Simulation summary

Formula & Case & Theory & Remark & Hole eff. mass (directional harmonic avg.) [m_0] \\
\hline
HfTiS6 & sheet, -2% biaxial strain in its plane & PBEsol & doubtful: the gap is so narrow that the bands may be inverted & 0.346 \\